crystal; system; method; remark; result
Al(C2H5) adsorbed on Al/Cu-terminated θ-CuAl2(101); -; RPBE//rev-vdW-DF2; the same calculation in rev-vdW-DF2 missed its lab check; formation energy referenced to solid Al and gas-phase CH4 and H2 1.33 eV
CHOH adsorbed on F-precovered Rh(111) with 9.9 F atoms per nm²; A = 1.01 nm²; r2SCAN+rVV10//rev-vdW-DF2; "the same calculation in rev-vdW-DF2 missed its lab check on clean surfaces; the slab's lower magnetic state isn't used"; "formation energy referenced to gas-phase CH4, H2O and H2 0.65 eV; E_ads − E_ads(clean surface), positive if weaker -0.62 eV"
N_O point defect close to the interface of amorphous Al2O3 on amorphous InGaZn4O7; 2.3 Å into the amorphous Al2O3 from interface 1, at a site bonded to 4 Al, Fermi level at the VBM of amorphous InGaZn4O7, against N2 molecules and O2 molecules; HSE; "one site in one model; includes a wider rearrangement of the stack; not converged with the cell's size; not checked against measurements"; "formation energy of the defect with charge q = +5 -2.35 eV; formation energy of the defect with charge q = +4 -1.92 eV; formation energy of the defect with charge q = +3 -0.05 eV"
V_Si near the interface of HfO2-capped SiO2 on Si(110); 0.6 Å into the Si from interface 4, the lower (110) face of Si against SiO2, at a site bonded to 1 O + 3 Si, Fermi level at the VBM of Si, against Si; r²SCAN; "one site in one model; the defect moves or rebonds away from this site; includes a wider rearrangement of the stack; not converged with the cell's size; not checked against measurements"; formation energy of the defect with charge q = -2 5.01 eV
CH3O on Ru(0001) with 1.3 DMBD nm⁻² preadsorbed; 1.59 nm² cell, dmbd: 2,3-dimethylbutadiene; optB88-vdW//rev-vdW-DF2; the same calculation in rev-vdW-DF2 missed its lab check on clean surfaces; formation energy referenced to gas-phase CH4, H2O and H2 0.43 eV
near-interfacial C atom occupying one Si site in a stack of SiO2 on the polar planes of 4H-SiC; 5.2 Å into the amorphous SiO2 from interface 2, the C face, (000-1), of 4H-SiC against SiO2, at a site bonded to 4 O, Fermi level at the VBM of 4H-SiC, against graphite and Si; r²SCAN; "one site in one model; not converged with the cell's size; not checked against measurements"; formation energy of the defect with charge q = -2 14.39 eV
EtCp adsorbed on Ni/Si-terminated NiSi(111) precovered with 1.3 (EtCp) per nm²; A = 1.54 nm²; rev-vdW-DF2; this method missed its lab check on clean surfaces; formation energy relative to CH4(g) and H2(g) 5.35 eV
AlH3F adsorbed on the Al/Ru termination of RuAl(110); -; rev-vdW-DF2; this method missed its lab check; formation energy referenced to solid Al and gas-phase HF and H2 -3.91 eV
AlFI3 adsorbed on Al-terminated D023-ZrAl3(110); -; RPBE//rev-vdW-DF2; "the same calculation in rev-vdW-DF2 missed its lab check; some starts fell apart, so it may be short-lived"; formation energy referenced to solid Al and gas-phase HF, HI and H2 -5.29 eV